{"compound": "ScCo2CuSn2", "space_group": "P-4m2", "method": "r2SCAN", "crystal density [g/cc]": 7.31, "cohesive energy Ec [eV atom⁻¹]": 3.97}
{"compound": "MnGeP2 chalcopyrite", "method": "HSE06+D3", "calculated E_gap [eV]": 1.92}
{"compound": "thortveitite-type Mn2P2O7", "method": "r2SCAN+U", "magnetic moment [μ_B/atom]": 0.00}
{"compound": "AlW2", "space_group": "I4/mmm", "method": "PBE", "crystal density [g/cc]": 13.83, "energy above the convex hull of competing phases [meV per atom]": 106, "cohesive energy Ec [eV atom⁻¹]": 6.72, "N(EF) [per eV per atom]": 0.79}
{"compound": "NpB12", "space_group": "Fm-3m", "method": "r2SCAN", "volume per atom [A^3/atom]": 8.1}
{"compound": "GaGe2Sb", "space_group": "Pmn2_1", "method": "r2SCAN", "crystal density [g/cc]": 5.42, "energy above the convex hull of competing phases [meV per atom]": 40, "cohesive energy Ec [eV atom⁻¹]": 3.36}
{"compound": "Fe4CoLiO8", "space_group": "R3m", "method": "r2SCAN+U", "calculated smallest direct gap [eV]": 0.73}
{"compound": "CrFeO3", "space_group": "R-3", "system": "start: HSE06", "method": "DFT (HSE06)", "Eg (HSE06 starting point for G₀W₀) [eV]": 2.79}